1. CoZrO3 in R3c: DFT-PBE (remark: doubtful) density ρ 5.641 g/cm^3, average nearest-neighbor distance 2.044 Å, a 5.278 Å, average nearest-neighbor distance at the 6-coordinate Co site 2.142 Å
2. Al2 La1 O6 Sc1 in No. 164: DFT-PBEsol density ρ 4.707 g/cm^3, average nearest-neighbor distance 1.932 Å, a 3.446 Å, lattice parameter c 11.45 Å, average nearest-neighbor distance at the 6-coordinate Sc site 2.177 Å
3. Ba2 H8 Hg1 Sn1 in No. 99: PBE+D3(BJ) density ρ 5.911 g/cm^3, average nearest-neighbor distance 2.193 Å, a 4.086 Å, lattice parameter c 10.13 Å, average nearest-neighbor distance at the 5-coordinate Hg site 2.034 Å
4. N2 Sc1 Y1 in No. 166: DFT (LDA) density ρ 5.416 g/cm^3, average nearest-neighbor distance 2.292 Å
5. C1 Ge1 W2 in No. 194: DFT-r2SCAN density ρ 14.06 g/cm^3, average nearest-neighbor distance 2.275 Å, a 3.181 Å, lattice parameter c 12.19 Å, average nearest-neighbor distance at the 3-coordinate W site 2.141 Å
6. In3Al3NSb5 in Pm: DFT-PBEsol density ρ 5.290 g/cm^3, average nearest-neighbor distance 2.480 Å, a 7.472 Å, b-axis lattice constant 4.197 Å, lattice parameter c 10.49 Å, β (conventional cell) 90.35 deg
7. Al2 Ti1 in No. 225: DFT-PBEsol density ρ 2.906 g/cm^3, average nearest-neighbor distance 2.664 Å, a 6.152 Å, average nearest-neighbor distance at the 8-coordinate Ti site 2.664 Å [expt.: Al2 Ti1 (I41/amd): density = 3.512 g/cm³ (X-ray density)]
8. Co1 Mn2 Pd1 Sb2 in No. 160: DFT-PBE density ρ 7.917 g/cm^3, average nearest-neighbor distance 2.532 Å, a 4.227 Å, lattice parameter c 21.09 Å, average nearest-neighbor distance at the 8-coordinate Pd site 2.670 Å
9. HfTa3Si2Ge2 in Pm: DFT-PBE density ρ 11.60 g/cm^3, average nearest-neighbor distance 2.588 Å, a 5.084 Å, b-axis lattice constant 3.960 Å, lattice parameter c 6.560 Å, β (conventional cell) 90.68 deg
10. As2 C1 Ca3 Hf1 in No. 187: DFT-PBE density ρ 4.493 g/cm^3, average nearest-neighbor distance 2.631 Å, a 4.178 Å, lattice parameter c 11.26 Å, average nearest-neighbor distance at the 3-coordinate Hf site 2.412 Å
11. Mo1 Nb1 Ru2 in No. 99: DFT-PBEsol density ρ 10.69 g/cm^3, average nearest-neighbor distance 2.571 Å, a 3.158 Å, lattice parameter c 6.092 Å, mean radius of the first coordination shell around the ruthenium site 2.831 Å
12. Cu2 O4 W1 Zn1 in No. 123: rev-vdW-DF2 density ρ 8.816 g/cm^3, average nearest-neighbor distance 2.070 Å, a 3.857 Å, lattice parameter c 5.576 Å, average nearest-neighbor distance at the 4-coordinate W site 2.251 Å
13. Al1 B3 Ga2 Sb6 in No. 156: PBE+D3(BJ) density ρ 6.259 g/cm^3, average nearest-neighbor distance 2.366 Å, a 3.728 Å, lattice parameter c 20.49 Å, mean radius of the first coordination shell around the antimony site 2.633 Å
14. Cu1 Mg1 Zn1 in No. 74: DFT-PBEsol density ρ 5.763 g/cm^3, average nearest-neighbor distance 2.631 Å, a 4.991 Å, b-axis lattice constant 5.037 Å, lattice parameter c 7.026 Å, average nearest-neighbor distance at the 12-coordinate Cu site 2.714 Å
15. As2 Sr1 Zn2 in No. 129: DFT-PBEsol density ρ 5.905 g/cm^3, average nearest-neighbor distance 2.687 Å, a 4.704 Å, lattice parameter c 9.358 Å, mean radius of the first coordination shell around the zinc site 2.583 Å
16. Al1 As2 In2 P5 in No. 160: DFT-PBEsol density ρ 4.101 g/cm^3, average nearest-neighbor distance 2.418 Å, a 4.251 Å, lattice parameter c 43.57 Å, average nearest-neighbor distance at the 4-coordinate As site 2.427 Å
17. NaCl-type LaAs: DFT-PBEsol density ρ 6.240 g/cm^3, average nearest-neighbor distance 3.053 Å, a 6.105 Å, average nearest-neighbor distance at the 6-coordinate As site 3.053 Å [expt.: a = 6.13 Å (NaCl type (B1))]
18. Te1 Zn1 in No. 186: DFT-PBEsol density ρ 5.726 g/cm^3, average nearest-neighbor distance 2.627 Å, a 4.288 Å, lattice parameter c 14.06 Å, average nearest-neighbor distance at the 4-coordinate Te site 2.629 Å [expt.: Te1 Zn1 (zincblende, F-43m): density = 5.64 g/cm³]
19. LaGaO3 in I4/mcm: DFT-PBE density ρ 7.047 g/cm^3, average nearest-neighbor distance 2.092 Å, a 5.527 Å, lattice parameter c 7.919 Å, average nearest-neighbor distance at the 6-coordinate Ga site 1.995 Å [expt.: LaGaO3 (perovskite, Pnma): density = 7.208 g/cm³ (from unit-cell volume)]
20. Au4GeSiSb4 in Amm2: DFT-PBEsol density ρ 9.935 g/cm^3, average nearest-neighbor distance 2.604 Å, a 12.66 Å, b-axis lattice constant 3.119 Å, lattice parameter c 11.64 Å, average nearest-neighbor distance at the 9-coordinate Ge site 2.859 Å
21. ordered PbZnS0.5Se1.5 in No. 6: DFT-PBE density ρ 6.595 g/cm^3, average nearest-neighbor distance 2.617 Å, a 7.114 Å, b-axis lattice constant 3.927 Å, lattice parameter c 7.889 Å, β (conventional cell) 111.5 deg
22. Pb1 Pt1 Si1 in No. 216: DFT-r2SCAN density ρ 11.26 g/cm^3, average nearest-neighbor distance 2.742 Å, a 6.332 Å, average nearest-neighbor distance at the 4-coordinate Pb site 2.742 Å
23. ordered HfS0.5Se1.5 in No. 156: PBE+D3(BJ) density ρ 7.337 g/cm^3, average nearest-neighbor distance 2.627 Å, a 3.690 Å, lattice parameter c 12.02 Å, average nearest-neighbor distance at the 6-coordinate Hf site 2.638 Å
24. K2PbF4 in I4/mmm: DFT-PBEsol density ρ 3.916 g/cm^3, average nearest-neighbor distance 2.399 Å, a 4.758 Å, lattice parameter c 13.54 Å, average nearest-neighbor distance at the 6-coordinate Pb site 2.380 Å